DFT results

crystal  system  theory  remark  n-type SBH difference between polarization states (away from minus toward the electrode) [eV]
slab of hexagonal wurtzite AlN(0001) in contact on both sides with the (0001) surface of short-circuited zirconium electrodes  8 cation planes thick, hcp Zr strained to fit the film, single domain  RPBE on r2SCAN+rVV10 geometries  the same calculation in r2SCAN+rVV10 missed its lab check; an electrode reconstructed; an interface reacted; includes any change in the interface's bonding  -0.46
wurtzite Al0.67Sc0.33N(0001) film sandwiched between N-terminated VN(111) electrodes under short-circuit conditions  8 cation planes thick, ordered alloy with zigzag chains of the rarer cation, rock-salt VN strained to fit the film, abrupt single-domain model  RPBE on r2SCAN+rVV10 geometries  the same calculation in r2SCAN+rVV10 missed its lab check; an electrode reconstructed; sensitive to spin; includes any change in the interface's bonding  0.06
a shorted capacitor of wurtzite Al0.67Sc0.33N (0001) between Pt(001) electrodes  8 cation planes thick, ordered alloy with zigzag chains of the rarer cation, fcc Pt strained to fit the film, abrupt single-domain model  TASK on r2SCAN+rVV10 geometries  the same calculation in r2SCAN+rVV10 missed its lab check; the electrode is strained by up to 5.8%; includes any change in the interface's bonding  -0.21
zero-bias MIM junction of FE ZrO2(001) (Pca2_1) with Ti(0001) on both sides  8 cation planes thick, hcp Ti strained to fit the film, abrupt single-domain model, polarization counted from cubic fluorite  TASK on r2SCAN+rVV10 geometries  the same calculation in r2SCAN+rVV10 missed its lab check; includes any change in the interface's bonding  0.14